Computed values

HSE06 on r2SCAN geometries gives a Zn atom (bonded to 5 O at 2.00 to 2.32 Å) in amorphous In-Zn mixed oxide with a molar In-to-Zn ratio of 1:1 (pristine, quenched model 6) (remark: such values missed their lab check; a learned potential made the glass) a ⁶⁷Zn quadrupolar coupling constant C_Q of -18.1 MHz.